{"compound": "Sc3ZnAl", "space_group": "Cmcm", "method": "DFT (r2SCAN)", "mean Bader charge (Sc) [e]": 1.13, "mean Bader charge (Zn) [e]": -1.38, "mean Bader charge (Al) [e]": -1.74}
{"compound": "La3MgBi5", "space_group": "P63/mcm", "method": "r2SCAN+rVV10", "absorption of a small sphere in water (400 to 700 nm) [μm²/μm³]": 13, "absorption of a small sphere in water (700 to 1350 nm) [μm²/μm³]": 6.3}
{"compound": "AgBiO2", "space_group": "P63/mmc", "method": "DFT (r2SCAN)", "calculated least direct gap [eV]": 1.95, "calculated band gap with spin-orbit coupling [eV]": 0.60}
{"compound": "K2CdPu3O12", "space_group": "P2/c", "method": "DFT (r2SCAN)", "formation energy [eV/atom]": -2.30}
{"compound": "Cs2Se2", "space_group": "Pbam", "method": "r2SCAN+rVV10", "distance to the next valence band [eV]": 0.00}
{"compound": "Ba3ZnSi3", "space_group": "Imm2", "method": "DFT (r2SCAN)", "width of hyperbolic range [eV]": 0.05, "mean interband ε2 from 800 to 2500 nm": 14}
{"compound": "C8H9BrOS", "space_group": "P-1", "method": "r2SCAN+rVV10", "field gradient Vzz (O) [×10²¹ V/m²]": -19.6, "field gradient's asymmetry (O)": 0.70, "quadrupole coupling size (O) [MHz]": 12.1, "highest NQR line (O) [MHz]": 3.38, "field gradient Vzz (S) [×10²¹ V/m²]": -26.8, "field gradient's asymmetry (S)": 0.67}
{"compound": "BaCuAsS4", "space_group": "I-4", "method": "r2SCAN+rVV10 shifted to the HSE06 gap", "refractive index at 589 nm (across c)": 2.98, "refractive index at 589 nm (along c)": 2.89}
{"compound": "TaNb14Fe", "space_group": "P4/mmm", "method": "DFT (r2SCAN)", "formation energy [eV/atom]": 0.02}
{"compound": "Sc6Ge2AsSe3", "space_group": "C2/m", "method": "DFT (r2SCAN)", "colour CIELAB (L*)": 69, "colour CIELAB (a*)": 3, "colour CIELAB (b*)": 4, "colour CIELAB (C*)": 5}
{"compound": "GdPdZn", "space_group": "P-62m", "method": "DFT (r2SCAN)", "mean Bader charge (Gd) [e]": 1.51, "mean Bader charge (Pd) [e]": -1.32, "mean Bader charge (Zn) [e]": -0.18}
{"compound": "CaSc3Pd8", "space_group": "R3m", "method": "DFT (r2SCAN)", "nearest neighbours (Pd–Pd) [Å]": 2.62, "nearest neighbours (Sc–Pd) [Å]": 3.02, "nearest neighbours (Ca–Pd) [Å]": 3.11}
{"compound": "Ir2CuGe", "space_group": "Fm-3m", "method": "DFT (r2SCAN)", "volume [Å³/atom]": 13.3}
{"compound": "GeAsTe2", "space_group": "Pmmm", "method": "r2SCAN+rVV10", "states at the Fermi level per eV per atom of its element (Ge 4s)": 0.067, "states at the Fermi level per eV per atom of its element (Ge 4p)": 0.36, "states at the Fermi level per eV per atom of its element (As 4s)": 0.022, "states at the Fermi level per eV per atom of its element (As 4p)": 0.83, "states at the Fermi level per eV per atom of its element (Te 5s)": 0.054, "states at the Fermi level per eV per atom of its element (Te 5p)": 0.23}
{"compound": "C11H12OS2", "space_group": "P-1", "method": "hybrid DFT (HSE06)", "calculated band gap [eV]": 2.93}
{"compound": "Nb2Rh3In", "space_group": "P4/mmm", "method": "DFT (r2SCAN)", "colour CIELAB (L*)": 82, "colour CIELAB (a*)": -1, "colour CIELAB (b*)": 5, "colour CIELAB (C*)": 5}